r²SCAN gives FePS (space group P2₁/c) (for T = 300 K) a frequency below which heat is carried in 100 nm grains (50%) of 201 cm-1 and a frequency below which heat is carried in 100 nm grains (90%) of 313 cm-1.
r²SCAN gives SmMnSbO (space group P4/nmm) (at 300 K) a frequency below which heat is carried in 100 nm grains (50%) of 75 cm-1 and a frequency below which heat is carried in 100 nm grains (90%) of 348 cm-1.
r²SCAN+rVV10 predicts that AlGeTe3 (space group P-31m) (at 600 K) has a frequency below which heat is carried in 100 nm grains (50%) of 41 cm-1 and a frequency below which heat is carried in 100 nm grains (90%) of 78 cm-1.
r²SCAN predicts that wurtzite-derived zinc titanium nitride (for T = 600 K) has a frequency below which heat is carried in 100 nm grains (50%) of 82 cm-1 and a frequency below which heat is carried in 100 nm grains (90%) of 191 cm-1.
r²SCAN+U gives SnMnO₄ (space group I4̄m2) (for T = 600 K) a frequency below which heat is carried in 100 nm grains (50%) of 100 cm-1 and a frequency below which heat is carried in 100 nm grains (90%) of 274 cm-1.
r²SCAN predicts that Cu2ZnSiSe4 (space group Pmn21) (at 600 K) has a frequency below which heat is carried in 100 nm grains (50%) of 39 cm-1 and a frequency below which heat is carried in 100 nm grains (90%) of 83 cm-1.
r²SCAN gives neodymium borate (space group P1̄) (for T = 600 K) a frequency below which heat is carried in 100 nm grains (50%) of 65 cm-1 and a frequency below which heat is carried in 100 nm grains (90%) of 252 cm-1.
r²SCAN gives Li3NbO4 (space group Pmn21) (at 300 K) a frequency below which heat is carried in 100 nm grains (50%) of 93 cm-1 and a frequency below which heat is carried in 100 nm grains (90%) of 281 cm-1.
r²SCAN+rVV10 predicts that AlSr₂SbTe₅ (space group Cmc2₁) (for T = 300 K) has a frequency below which heat is carried in 100 nm grains (50%) of 38 cm-1 and a frequency below which heat is carried in 100 nm grains (90%) of 111 cm-1.
r²SCAN gives YRbO₂ (space group R3̄m) (for T = 600 K) a frequency below which heat is carried in 100 nm grains (50%) of 110 cm-1 and a frequency below which heat is carried in 100 nm grains (90%) of 291 cm-1.
r²SCAN+rVV10 predicts that SnBeSb₂ (space group I4̄2d) (for T = 600 K) has a frequency below which heat is carried in 100 nm grains (50%) of 53 cm-1 and a frequency below which heat is carried in 100 nm grains (90%) of 110 cm-1.
r²SCAN+rVV10 gives Mo₂CrSe₄S₂ (space group Pc) (for T = 300 K) a frequency below which heat is carried in 100 nm grains (50%) of 93 cm-1 and a frequency below which heat is carried in 100 nm grains (90%) of 151 cm-1.
r²SCAN+U gives molybdenum(IV) oxide (space group Fm3̄m) (for T = 300 K) a frequency below which heat is carried in 100 nm grains (50%) of 190 cm-1 and a frequency below which heat is carried in 100 nm grains (90%) of 477 cm-1.
r²SCAN predicts that LuScO3 (space group P63cm) (at 600 K) has a frequency below which heat is carried in 100 nm grains (50%) of 75 cm-1 and a frequency below which heat is carried in 100 nm grains (90%) of 246 cm-1.
r²SCAN gives GaNa₃B₄O₉ (space group P2₁/m) (for T = 300 K) a frequency below which heat is carried in 100 nm grains (50%) of 66 cm-1 and a frequency below which heat is carried in 100 nm grains (90%) of 166 cm-1.
r²SCAN gives GaMnGd₃S₇ (space group P6₃) (for T = 600 K) a frequency below which heat is carried in 100 nm grains (50%) of 37 cm-1 and a frequency below which heat is carried in 100 nm grains (90%) of 90 cm-1.
r²SCAN+U gives InCoAgF₆ (space group P3̄1c) (for T = 300 K) a frequency below which heat is carried in 100 nm grains (50%) of 44 cm-1 and a frequency below which heat is carried in 100 nm grains (90%) of 189 cm-1.
r²SCAN+rVV10 gives In₃AsTe₃ (space group Cm) (for T = 300 K) a frequency below which heat is carried in 100 nm grains (50%) of 39 cm-1 and a frequency below which heat is carried in 100 nm grains (90%) of 64 cm-1.
r²SCAN+U predicts that ZnMnTeO6 (space group P-31c) (at 600 K) has a frequency below which heat is carried in 100 nm grains (50%) of 91 cm-1 and a frequency below which heat is carried in 100 nm grains (90%) of 350 cm-1.
r²SCAN predicts that PtZnF₆ (space group R3̄) (for T = 600 K) has a frequency below which heat is carried in 100 nm grains (50%) of 61 cm-1 and a frequency below which heat is carried in 100 nm grains (90%) of 154 cm-1.
r²SCAN gives ZnYPO (space group R3̄m) (for T = 600 K) a frequency below which heat is carried in 100 nm grains (50%) of 81 cm-1 and a frequency below which heat is carried in 100 nm grains (90%) of 156 cm-1.
r²SCAN gives PdHo₂BaO₅ (space group P4/mbm) (for T = 300 K) a frequency below which heat is carried in 100 nm grains (50%) of 81 cm-1 and a frequency below which heat is carried in 100 nm grains (90%) of 343 cm-1.
r²SCAN gives SnN2 (space group Pa-3) (at 600 K) a frequency below which heat is carried in 100 nm grains (50%) of 134 cm-1 and a frequency below which heat is carried in 100 nm grains (90%) of 237 cm-1.
r²SCAN gives Mg₃SeO₆ (space group R3̄) (for T = 600 K) a frequency below which heat is carried in 100 nm grains (50%) of 113 cm-1 and a frequency below which heat is carried in 100 nm grains (90%) of 225 cm-1.